CH3 adsorbed on Rh(111) precovered with 1.9 (Cp) per nm², 1.57 nm² cell
functional: rev-vdW-DF2
shortest C–Rh bond length between adsorbate and surface: 2.09 Å
C–H bond distance in the adsorbate: 1.10 Å